1. amorphous SiO2 surface with an OH density of 4.1 nm⁻², bis(cyclopentadienyl)ruthenium adsorbed on a full inhibitor layer of acetic acid (bound by AcOH + OH* → C2H3O2* + H2O; 3.4 per nm²), 1.45 nm² cell, gas at 10 Pa: transition-state theory on optB88-vdW//r²SCAN+rVV10 (remark: not checked against measurements; one patch of a glass that a learned potential made; the slab has a lower form; with estimated vibrations) log10 θeq of the intact molecule at 250 °C, neglecting reactions -4.9
2. bare W(110), HfCl4 adsorbed on a full inhibitor layer of butanethiol (bound by BuSH → C4H9* + S* + ½ H2; 2.7 per nm²), 1.48 nm² cell, gas at 10 Pa: transition-state theory on optB88-vdW//r²SCAN+rVV10 (remark: not checked against measurements; with estimated vibrations) log10 θeq of the intact molecule at 250 °C, neglecting reactions -6.5
3. bare (0001) face of ruthenium, MoCl5 adsorbed on a full inhibitor layer of acetylacetone (enol) (bound by Hacac → C5H7O2* + ½ H2; 2.5 per nm²), less one molecule per cell,, 1.57 nm² cell, gas at 10 Pa: transition-state theory on r²SCAN+rVV10 (remark: not checked against measurements; with estimated vibrations) log10 θeq of the intact molecule at 400 °C, neglecting reactions 0.0
4. amorphous Si3N4, surface groups: 4.3 NH2/nm² + 4.3 NH/nm², HfCl4 adsorbed on a full inhibitor layer of HCOOH (bound by HCOOH + NH2* → CHO2* + NH3; 4.3 per nm²), 1.16 nm² cell, gas at 10 Pa: transition-state theory on HSE06-D3(BJ)//r²SCAN+rVV10 (remark: not checked against measurements; one patch of a glass that a learned potential made; the slab has a lower form; with estimated vibrations) log10 θeq of the intact molecule at 250 °C, neglecting reactions 0.0